G0W0@r²SCAN predicts that Cs$_2$NaInH$_6$ (cesium sodium indium hydride) (#164) has an offset of the lowest direct bandgap above the fundamental bandgap in one-shot GW before excitonic corrections of 0.26 eV.

r²SCAN+rVV10 gives K$_4$Sr$_3$Bi$_3$Se$_{10}$ (potassium strontium bismuth selenide) (#12) a V/N of 30 Å3/atom.